Calculated properties

## KMoO(P2O7) (P2_1/c)
r2SCAN+U shifted to the HSE06 gap results
refractive index at long wavelengths: 1.73
electronic permittivity: 2.99
refractive index at 589 nm: 1.76
birefringence at long wavelengths: 0.102
birefringence at 589 nm: 0.113
Abbe number: 29

## ordered Hf0.25Zr0.75 (Pmm2)
DFT (r2SCAN) results
interband ε2 (0.5 eV): 31
interband ε2 (0.75 eV): 53
interband ε2 (1 eV): 42
interband ε2 (1.25 eV): 36
interband ε2 (1.5 eV): 35
interband ε2 (2 eV): 29